Simulation summary

defect chalcopyrite CdIn2Te4 in I-4
functional: DFT (PBEsol)
hole mass (harmonic mean over directions): 0.169 m_e